First-principles data

compound	symmetry	system	method	remark	result
TaTeF2	P4/mmm, #123	-	DFT-PBEsol	-	DOS near EF (about ±0.4 eV) 0.538 states/eV per atom
LiPd2Sn	Fm-3m, #225	neutral Pd vacancy defect, 32-atom cell	SCAN	-	DOS near EF (about ±0.4 eV) 0.361 states/eV per atom
Ru9Rh	P-6m2, #187	-	PBEsol+SOC	-	DOS near EF (about ±0.4 eV) 0.873 states/eV per atom
Zr4C3N	R-3m, #166	neutral O in an interstitial position, 32-atom cell	DFT-PBE	-	DOS near EF (about ±0.4 eV) 0.198 states/eV per atom
MnCoNi6	P4/mmm, #123	neutral Ni vacancy defect (next to 4 Mn and 8 Ni), 32-atom cell	DFT-PBE	-	DOS near EF (about ±0.4 eV) 1.171 states/eV per atom; spin polarisation of the electronic states near the Fermi level -51.01 %; total spin magnetic moment of the cell 36.24 Bohr magnetons; largest atomic spin magnetic moment 3.388 Bohr magnetons
C14 Laves phase TaCo2	-	-	DFT-PBEsol	-	DOS near EF (about ±0.4 eV) 1.422 states/eV per atom
Ti7CrCN3	C2, #5	-	DFT-PBEsol	-	DOS near EF (about ±0.4 eV) 0.542 states/eV per atom; mixing enthalpy with respect to C222 Ti8CN3 and C222 Cr8CN3 7.826 meV per atom
MnFe3	R-3m	-	DFT-PBEsol	-	DOS near EF (about ±0.4 eV) 1.206 states/eV per atom; spin polarisation of the electronic states near the Fermi level 43.02 %; largest atomic spin magnetic moment 1.991 Bohr magnetons
TaSi4C5	P3m1, #156	neutral C vacancy defect (site 1 of 5), 40-atom cell	DFT-PBEsol	-	DOS near EF (about ±0.4 eV) 0.180 states/eV per atom
CaZnCu4	Cmmm, #65	-	DFT (r2SCAN)	-	DOS near EF (about ±0.4 eV) 0.393 states/eV per atom
RhCo2	P-6m2, #187	Au-on-Co substitution (site 3 of 5), 4.17% Au	SCAN	-	DOS near EF (about ±0.4 eV) 0.864 states/eV per atom; spin polarisation of the electronic states near the Fermi level -53.75 %; total spin magnetic moment of the cell 51.17 Bohr magnetons; largest atomic spin magnetic moment 2.128 Bohr magnetons
CsCl-type YRh	-	Ir-on-Rh substitution, 25% Ir	DFT (r2SCAN)	doubtful: the k-mesh, or the interpolation on it, may be too coarse	DOS near EF (about ±0.4 eV) 0.443 states/eV per atom
ordered Hf0.75Zr0.25Ge0.5Si1.5	C2, #5	-	DFT (r2SCAN)	-	DOS near EF (about ±0.4 eV) 0.289 states/eV per atom
Pt6ZnAl	P4/mmm, #123	Ge-on-Al substitution, 1 in 4	SCAN	-	DOS near EF (about ±0.4 eV) 0.556 states/eV per atom
Hf2CO	R-3m	N substituting for O, 25% N	DFT-PBE	-	DOS near EF (about ±0.4 eV) 0.270 states/eV per atom
Zr3Cu4Pb2	P-62m, #189	-	DFT-PBE	-	DOS near EF (about ±0.4 eV) 0.429 states/eV per atom
ordered TiGe0.25Si1.75	C2, #5	neutral Ti vacancy defect (site 3 of 3), 24-atom cell	DFT-PBE	-	DOS near EF (about ±0.4 eV) 0.447 states/eV per atom
NbMoS4	P-6m2	-	optB88-vdW	-	DOS near EF (about ±0.4 eV) 0.368 states/eV per atom
cubic Laves phase MgZn2	-	-	PBE+D3(BJ)	-	DOS near EF (about ±0.4 eV) 0.258 states/eV per atom
WN	P63/mmc, #194	Bi-on-W substitution (site 1 of 2), 6.25% Bi	DFT-PBEsol	doubtful: differences from other cells or methods may come from unequal k-meshes, smearings or other settings	DOS near EF (about ±0.4 eV) 0.358 states/eV per atom
LiCa2Tl	Fm-3m	Zn substituting for Tl, 1 in 8	DFT-PBE	-	DOS near EF (about ±0.4 eV) 0.572 states/eV per atom
γ-TiAl	P4/mmm	In substituting for Al, 1 in 16	DFT-PBEsol	-	DOS near EF (about ±0.4 eV) 0.861 states/eV per atom
spinel Ni3S4	-	Ga-on-Ni substitution (6-fold site), 16.7% Ga	PW91	-	DOS near EF (about ±0.4 eV) 0.642 states/eV per atom
W2RuIrO8	Cmm2, #35	neutral Ru-on-W antisite defect (site 2 of 2), 24-atom cell	DFT-PBEsol	doubtful: the average over energy may be far from the value at the Fermi level itself, and can even change the other way	DOS near EF (about ±0.4 eV) 0.351 states/eV per atom